DFT results

r2SCAN predicts that Sr2Au5Zn5 (space group Pmmm) has a DOS(E$_F$) of 0.35 per eV per atom.